First-principles data

Q: What does DD-RSH-CAM give for substitutional Al on the C site in 4H-SiC (on the 2b site with 4 Si neighbours at a mean 1.88 Å) (remark: this charge state isn't settled)?
A: The distance between Al and its nearest neighbor Si in the +2 charge state is 2.28 angstrom, the off-center distance of the Al dopant, charge state +2 is 0.01 angstrom, the distance between Al and its nearest neighbor Si in the +1 charge state is 2.20 angstrom, the off-center distance of the Al dopant, charge state +1 is 0.06 angstrom, the distance between Al and its nearest neighbor Si in the -1 charge state is 2.18 angstrom and the off-center distance of the Al dopant, charge state -1 is 0.01 angstrom.